With PET-MAD, harmonic, on a structure that the potential relaxed and DFT didn't, we obtain for Li2Nb3O3 in Cm a minimum optical mode frequency at Γ from a machine-learning force field (MLFF, imaginary modes negative) of 5 cm^-1, an ω_max(Γ) (MLIP, no LO-TO splitting) of 728 cm^-1, a lowest phonon frequency at cell-doubling wavevectors from a machine-learning potential (negative if imaginary) of 2 cm^-1, a wavenumber of the largest imaginary mode from a machine-learned force field (written as negative, 0 if absent) of 0 cm^-1, a maximum phonon frequency (machine-learning potential) of 847 cm^-1 and a MLIP-predicted mean phonon wavenumber of 329 cm^-1.
With PET-OMat, harmonic, on a structure that the potential relaxed and DFT didn't, we obtain for HoCdMnScO6 in P21 a minimum optical mode frequency at Γ from a machine-learning force field (MLFF, imaginary modes negative) of 82 cm^-1, an ω_max(Γ) (MLIP, no LO-TO splitting) of 656 cm^-1, a lowest phonon frequency at cell-doubling wavevectors from a machine-learning potential (negative if imaginary) of 59 cm^-1, a wavenumber of the largest imaginary mode from a machine-learned force field (written as negative, 0 if absent) of 0 cm^-1, a maximum phonon frequency (machine-learning potential) of 677 cm^-1 and a MLIP-predicted mean phonon wavenumber of 327 cm^-1.
Calculations on Sc2MoN4 in Pmma with PET-MAD, harmonic, on a structure that the potential relaxed and DFT didn't yield a minimum optical mode frequency at Γ from a machine-learning force field (MLFF, imaginary modes negative) of 87 cm^-1, an ω_max(Γ) (MLIP, no LO-TO splitting) of 908 cm^-1, a lowest phonon frequency at cell-doubling wavevectors from a machine-learning potential (negative if imaginary) of 54 cm^-1, a wavenumber of the largest imaginary mode from a machine-learned force field (written as negative, 0 if absent) of 0 cm^-1, a maximum phonon frequency (machine-learning potential) of 929 cm^-1 and a MLIP-predicted mean phonon wavenumber of 394 cm^-1.
With PET-MAD, harmonic, on a structure that the potential relaxed and DFT didn't, we obtain for Au2GaSi2 in P2_1/m a minimum optical mode frequency at Γ from a machine-learning force field (MLFF, imaginary modes negative) of 9 cm^-1, an ω_max(Γ) (MLIP, no LO-TO splitting) of 527 cm^-1, a lowest phonon frequency at cell-doubling wavevectors from a machine-learning potential (negative if imaginary) of 4 cm^-1, a wavenumber of the largest imaginary mode from a machine-learned force field (written as negative, 0 if absent) of 0 cm^-1, a maximum phonon frequency (machine-learning potential) of 527 cm^-1 and a MLIP-predicted mean phonon wavenumber of 193 cm^-1.
Calculations on MoGa2Si in C2/c with PET-MAD, harmonic, on a structure that the potential relaxed and DFT didn't yield a minimum optical mode frequency at Γ from a machine-learning force field (MLFF, imaginary modes negative) of 26 cm^-1, an ω_max(Γ) (MLIP, no LO-TO splitting) of 471 cm^-1, a lowest phonon frequency at cell-doubling wavevectors from a machine-learning potential (negative if imaginary) of 14 cm^-1, a wavenumber of the largest imaginary mode from a machine-learned force field (written as negative, 0 if absent) of 0 cm^-1, a maximum phonon frequency (machine-learning potential) of 471 cm^-1 and a MLIP-predicted mean phonon wavenumber of 202 cm^-1.
With PET-MAD, harmonic, on a structure that the potential relaxed and DFT didn't, we obtain for Sr2SbF in P4/nmm a minimum optical mode frequency at Γ from a machine-learning force field (MLFF, imaginary modes negative) of 53 cm^-1, an ω_max(Γ) (MLIP, no LO-TO splitting) of 304 cm^-1, a lowest phonon frequency at cell-doubling wavevectors from a machine-learning potential (negative if imaginary) of 26 cm^-1, a wavenumber of the largest imaginary mode from a machine-learned force field (written as negative, 0 if absent) of 0 cm^-1, a maximum phonon frequency (machine-learning potential) of 346 cm^-1 and a MLIP-predicted mean phonon wavenumber of 137 cm^-1.
With PET-MAD, harmonic, on a structure that the potential relaxed and DFT didn't, we obtain for BaSn2O5 in Pbam a minimum optical mode frequency at Γ from a machine-learning force field (MLFF, imaginary modes negative) of 76 cm^-1, an ω_max(Γ) (MLIP, no LO-TO splitting) of 687 cm^-1, a lowest phonon frequency at cell-doubling wavevectors from a machine-learning potential (negative if imaginary) of 51 cm^-1, a wavenumber of the largest imaginary mode from a machine-learned force field (written as negative, 0 if absent) of 0 cm^-1, a maximum phonon frequency (machine-learning potential) of 715 cm^-1 and a MLIP-predicted mean phonon wavenumber of 331 cm^-1.
With PET-MAD, harmonic, on a structure that the potential relaxed and DFT didn't, we obtain for Ga2SiTe5 in Cmc21 a minimum optical mode frequency at Γ from a machine-learning force field (MLFF, imaginary modes negative) of 35 cm^-1, an ω_max(Γ) (MLIP, no LO-TO splitting) of 373 cm^-1, a lowest phonon frequency at cell-doubling wavevectors from a machine-learning potential (negative if imaginary) of 19 cm^-1, a wavenumber of the largest imaginary mode from a machine-learned force field (written as negative, 0 if absent) of 0 cm^-1, a maximum phonon frequency (machine-learning potential) of 386 cm^-1 and a MLIP-predicted mean phonon wavenumber of 140 cm^-1.
Calculations on Ca3HfO5 in P2_1/c with PET-MAD, harmonic, on a structure that the potential relaxed and DFT didn't yield a minimum optical mode frequency at Γ from a machine-learning force field (MLFF, imaginary modes negative) of 40 cm^-1, an ω_max(Γ) (MLIP, no LO-TO splitting) of 669 cm^-1, a lowest phonon frequency at cell-doubling wavevectors from a machine-learning potential (negative if imaginary) of 26 cm^-1, a wavenumber of the largest imaginary mode from a machine-learned force field (written as negative, 0 if absent) of 0 cm^-1, a maximum phonon frequency (machine-learning potential) of 670 cm^-1 and a MLIP-predicted mean phonon wavenumber of 315 cm^-1.
Calculations on FeSi3 in P2/m with PET-MAD, harmonic, on a structure that the potential relaxed and DFT didn't yield a minimum optical mode frequency at Γ from a machine-learning force field (MLFF, imaginary modes negative) of 159 cm^-1, an ω_max(Γ) (MLIP, no LO-TO splitting) of 497 cm^-1, a lowest phonon frequency at cell-doubling wavevectors from a machine-learning potential (negative if imaginary) of 92 cm^-1, a wavenumber of the largest imaginary mode from a machine-learned force field (written as negative, 0 if absent) of 0 cm^-1, a maximum phonon frequency (machine-learning potential) of 497 cm^-1 and a MLIP-predicted mean phonon wavenumber of 294 cm^-1.
With PET-MAD, harmonic, on a structure that the potential relaxed and DFT didn't, we obtain for AlSnTaO6 in P321 a minimum optical mode frequency at Γ from a machine-learning force field (MLFF, imaginary modes negative) of 107 cm^-1, an ω_max(Γ) (MLIP, no LO-TO splitting) of 825 cm^-1, a lowest phonon frequency at cell-doubling wavevectors from a machine-learning potential (negative if imaginary) of 77 cm^-1, a wavenumber of the largest imaginary mode from a machine-learned force field (written as negative, 0 if absent) of 0 cm^-1, a maximum phonon frequency (machine-learning potential) of 852 cm^-1 and a MLIP-predicted mean phonon wavenumber of 413 cm^-1.
Calculations on Zn2O(CN2) in Pmn2_1 with PET-MAD, harmonic, on a structure that the potential relaxed and DFT didn't yield a minimum optical mode frequency at Γ from a machine-learning force field (MLFF, imaginary modes negative) of 65 cm^-1, an ω_max(Γ) (MLIP, no LO-TO splitting) of 2172 cm^-1, a lowest phonon frequency at cell-doubling wavevectors from a machine-learning potential (negative if imaginary) of 39 cm^-1, a wavenumber of the largest imaginary mode from a machine-learned force field (written as negative, 0 if absent) of 0 cm^-1, a maximum phonon frequency (machine-learning potential) of 2252 cm^-1 and a MLIP-predicted mean phonon wavenumber of 480 cm^-1.
Calculations on SrGeO2 in P2_1 with PET-MAD, harmonic, on a structure that the potential relaxed and DFT didn't yield a minimum optical mode frequency at Γ from a machine-learning force field (MLFF, imaginary modes negative) of 23 cm^-1, an ω_max(Γ) (MLIP, no LO-TO splitting) of 795 cm^-1, a lowest phonon frequency at cell-doubling wavevectors from a machine-learning potential (negative if imaginary) of -24 cm^-1, a wavenumber of the largest imaginary mode from a machine-learned force field (written as negative, 0 if absent) of -24 cm^-1 and a maximum phonon frequency (machine-learning potential) of 821 cm^-1.
With PET-MAD, harmonic, on a structure that the potential relaxed and DFT didn't, we obtain for BaMgSn2Se6 in I4/mcm a minimum optical mode frequency at Γ from a machine-learning force field (MLFF, imaginary modes negative) of 39 cm^-1, an ω_max(Γ) (MLIP, no LO-TO splitting) of 335 cm^-1, a lowest phonon frequency at cell-doubling wavevectors from a machine-learning potential (negative if imaginary) of 21 cm^-1, a wavenumber of the largest imaginary mode from a machine-learned force field (written as negative, 0 if absent) of 0 cm^-1, a maximum phonon frequency (machine-learning potential) of 344 cm^-1 and a MLIP-predicted mean phonon wavenumber of 138 cm^-1.
Calculations on RuVO5 in P2/c with a learned potential, harmonic, on a structure that the potential relaxed and DFT didn't yield a minimum optical mode frequency at Γ from a machine-learning force field (MLFF, imaginary modes negative) of 76 cm^-1, an ω_max(Γ) (MLIP, no LO-TO splitting) of 945 cm^-1, a lowest phonon frequency at cell-doubling wavevectors from a machine-learning potential (negative if imaginary) of 48 cm^-1, a wavenumber of the largest imaginary mode from a machine-learned force field (written as negative, 0 if absent) of 0 cm^-1, a maximum phonon frequency (machine-learning potential) of 971 cm^-1 and a MLIP-predicted mean phonon wavenumber of 415 cm^-1.
With PET-MAD, harmonic, on a structure that the potential relaxed and DFT didn't, we obtain for ScInN in P4/nmm a minimum optical mode frequency at Γ from a machine-learning force field (MLFF, imaginary modes negative) of -11 cm^-1, an ω_max(Γ) (MLIP, no LO-TO splitting) of 615 cm^-1, a lowest phonon frequency at cell-doubling wavevectors from a machine-learning potential (negative if imaginary) of -11 cm^-1, a wavenumber of the largest imaginary mode from a machine-learned force field (written as negative, 0 if absent) of -11 cm^-1 and a maximum phonon frequency (machine-learning potential) of 649 cm^-1.
Calculations on La3Au5Si2 in Cm with PET-MAD, harmonic, on a structure that the potential relaxed and DFT didn't yield a minimum optical mode frequency at Γ from a machine-learning force field (MLFF, imaginary modes negative) of 30 cm^-1, an ω_max(Γ) (MLIP, no LO-TO splitting) of 307 cm^-1, a lowest phonon frequency at cell-doubling wavevectors from a machine-learning potential (negative if imaginary) of 16 cm^-1, a wavenumber of the largest imaginary mode from a machine-learned force field (written as negative, 0 if absent) of 0 cm^-1, a maximum phonon frequency (machine-learning potential) of 309 cm^-1 and a MLIP-predicted mean phonon wavenumber of 114 cm^-1.
Calculations on AgNbSiS4 in Pm with PET-MAD, harmonic, on a structure that the potential relaxed and DFT didn't yield a minimum optical mode frequency at Γ from a machine-learning force field (MLFF, imaginary modes negative) of -16 cm^-1, an ω_max(Γ) (MLIP, no LO-TO splitting) of 616 cm^-1, a lowest phonon frequency at cell-doubling wavevectors from a machine-learning potential (negative if imaginary) of -19 cm^-1, a wavenumber of the largest imaginary mode from a machine-learned force field (written as negative, 0 if absent) of -19 cm^-1 and a maximum phonon frequency (machine-learning potential) of 616 cm^-1.
With PET-MAD, harmonic, on a structure that the potential relaxed and DFT didn't, we obtain for GeTa2Te6 in P1 a minimum optical mode frequency at Γ from a machine-learning force field (MLFF, imaginary modes negative) of 6 cm^-1, an ω_max(Γ) (MLIP, no LO-TO splitting) of 204 cm^-1, a lowest phonon frequency at cell-doubling wavevectors from a machine-learning potential (negative if imaginary) of 3 cm^-1, a wavenumber of the largest imaginary mode from a machine-learned force field (written as negative, 0 if absent) of 0 cm^-1, a maximum phonon frequency (machine-learning potential) of 207 cm^-1 and a MLIP-predicted mean phonon wavenumber of 115 cm^-1.
With PET-OMat, harmonic, on a structure that the potential relaxed and DFT didn't, we obtain for Gd2NbO5 in C2/m a minimum optical mode frequency at Γ from a machine-learning force field (MLFF, imaginary modes negative) of 100 cm^-1, an ω_max(Γ) (MLIP, no LO-TO splitting) of 688 cm^-1, a lowest phonon frequency at cell-doubling wavevectors from a machine-learning potential (negative if imaginary) of 50 cm^-1, a wavenumber of the largest imaginary mode from a machine-learned force field (written as negative, 0 if absent) of 0 cm^-1, a maximum phonon frequency (machine-learning potential) of 688 cm^-1 and a MLIP-predicted mean phonon wavenumber of 305 cm^-1.
With PET-OMat, harmonic, on a structure that the potential relaxed and DFT didn't, we obtain for Ba2NiPdO5 in P-1 a minimum optical mode frequency at Γ from a machine-learning force field (MLFF, imaginary modes negative) of 61 cm^-1, an ω_max(Γ) (MLIP, no LO-TO splitting) of 566 cm^-1, a lowest phonon frequency at cell-doubling wavevectors from a machine-learning potential (negative if imaginary) of 31 cm^-1, a wavenumber of the largest imaginary mode from a machine-learned force field (written as negative, 0 if absent) of 0 cm^-1, a maximum phonon frequency (machine-learning potential) of 586 cm^-1 and a MLIP-predicted mean phonon wavenumber of 288 cm^-1.
With PET-MAD, harmonic, on a structure that the potential relaxed and DFT didn't, we obtain for MgAu2S2 in P41212 a minimum optical mode frequency at Γ from a machine-learning force field (MLFF, imaginary modes negative) of 19 cm^-1, an ω_max(Γ) (MLIP, no LO-TO splitting) of 380 cm^-1, a lowest phonon frequency at cell-doubling wavevectors from a machine-learning potential (negative if imaginary) of 21 cm^-1, a wavenumber of the largest imaginary mode from a machine-learned force field (written as negative, 0 if absent) of 0 cm^-1, a maximum phonon frequency (machine-learning potential) of 381 cm^-1 and a MLIP-predicted mean phonon wavenumber of 190 cm^-1.
Calculations on In2IrO5 in C2/m with PET-MAD, harmonic, on a structure that the potential relaxed and DFT didn't yield a minimum optical mode frequency at Γ from a machine-learning force field (MLFF, imaginary modes negative) of 105 cm^-1, an ω_max(Γ) (MLIP, no LO-TO splitting) of 685 cm^-1, a lowest phonon frequency at cell-doubling wavevectors from a machine-learning potential (negative if imaginary) of 40 cm^-1, a wavenumber of the largest imaginary mode from a machine-learned force field (written as negative, 0 if absent) of 0 cm^-1, a maximum phonon frequency (machine-learning potential) of 685 cm^-1 and a MLIP-predicted mean phonon wavenumber of 349 cm^-1.
Calculations on LaCoHf2N4 in Immm with PET-OMat, harmonic, on a structure that the potential relaxed and DFT didn't yield a minimum optical mode frequency at Γ from a machine-learning force field (MLFF, imaginary modes negative) of 85 cm^-1, an ω_max(Γ) (MLIP, no LO-TO splitting) of 670 cm^-1, a lowest phonon frequency at cell-doubling wavevectors from a machine-learning potential (negative if imaginary) of 73 cm^-1, a wavenumber of the largest imaginary mode from a machine-learned force field (written as negative, 0 if absent) of 0 cm^-1, a maximum phonon frequency (machine-learning potential) of 702 cm^-1 and a MLIP-predicted mean phonon wavenumber of 327 cm^-1.